HISS gives interstitial C near the interface of SiO2 on the polar faces of 4H-SiC (model 3) (0.6 Å into the amorphous SiO2 from interface 2, the C face, (000-1), of 4H-SiC against SiO2, bonded to 1 C + 1 O at charge +2, bonded to 1 C + 1 H + 2 Si at charge -2) (remark: one site in one model; shallow levels aren't counted; includes a wider rearrangement of the stack; the defect moves or rebonds away from this site) a stable charge with the Fermi level at the VBM of 4H-SiC of 2 e and a stable charge with the Fermi level at the CBM of 4H-SiC of -2 e.